Computed values

Compound; Symmetry; Case; Theory; Remark; Result; lab value
rock-salt indium monophosphide; -; Mg_In, 1 in 16; OFR2; -; density of states within about 0.4 eV of the Fermi energy 0.506 states/eV per atom; -
Si3Ge2Sn; I-4m2; -; hybrid DFT (HSE06); -; ΔEf 0.07 eV per atom; -
Zr2TiVS8; P2/m; Se_S (site 4 of 4), 1 in 16; r2SCAN+D3(BJ); -; "lattice constant a 6.141 angstrom; b 3.546 angstrom; unit-cell parameter c 11.53 angstrom; ⟨dNN⟩ (dopant site, 3-fold coordination) 2.579 angstrom; per-atom volume change ΔV/V0 1.996 %"; -
Ga3BAs4; P1; Te_B, 1 in 4; hybrid DFT (HSE06); -; "computed largest spacing between adjacent energy levels near the Fermi level 0.571 eV; computed E_LUMO − E_HOMO 0.571 eV; net μ_spin per cell 1 μ_B; highest spin magnetic moment among all atomic sites 0.243 μ_B"; -
Cs2PbF6; P-3m1; neutral Pb_i, 27-atom cell; DFT (r2SCAN); -; "computed largest spacing between adjacent energy levels near the Fermi level 2.793 eV; computed E_LUMO − E_HOMO 1.623 eV"; -
Ga4AlSb5(100) surface; I-4m2; 6.5 Å film; hybrid DFT (HSE06); -; computed bandgap energy 0.54 eV; Al0.2Ga0.8Sb (alloy, F-43m): band gap 0.94 eV (300 K, cast ingot, p-type 8.6e17 to 2.8e18 cm-3, optical)
CoAg2Cu; P3m1; -; PBEsol+DMFT; -; "largest paramagnetic-state d-shell local moment at long times 1.657 μ_B; instantaneous d-shell moment (maximum over sites) 1.881 μ_B"; -
YSc4; I4/mmm; -; hybrid DFT (HSE06); -; computed bandgap energy 0.00 eV; -
TaSe2H; R3m; neutral V_H, 28-atom cell; HLE17; -; "net μ_spin per cell 1.01 μ_B; highest spin magnetic moment among all atomic sites 0.262 μ_B"; -
Cu2HgSnSTe3; Cm; -; DFT (r2SCAN); -; "lattice constant a 8.606 angstrom; b 8.629 angstrom; unit-cell parameter c 7.350 angstrom; volumetric mass density 6.415 g/cc; mean NN distance 2.477 angstrom; average distance from S to its 4 nearest neighbors 2.433 angstrom"; -
Nb4AlC2As; P-6m2; -; AM05; -; density of states within about 0.2 eV of the Fermi energy 0.373 states/eV per atom; -
NpCl3 (neptunium(III) chloride); P63/m; (0001)-oriented surface, 8.4 Å film; hybrid DFT (HSE06); -; VBM depth below vacuum 6.17 eV; -
Sr2Sc2CuAgTe6; Amm2; -; DFT-PBEsol; -; ΔEf -1.11 eV per atom; -
Pb4SnS4Te; R3m; (11-20) surface, 8.5 Å film; WC; doubtful: the cells may differ in a second way, such as a distortion that only some of them made, so their differences needn't come from the stated change; computed bandgap energy 1.10 eV; -
TiIrAl2(100) surface; I-4m2; 5.8 Å film; MS-B86bl; doubtful: it includes the strain energy of another functional's geometry; E_surf 1.93 J m-2; -
AgCu4Bi; F-43m; Mg_Ag, 1 in 4; DFT-PBEsol; -; substitution energy E_sub -0.76 eV; -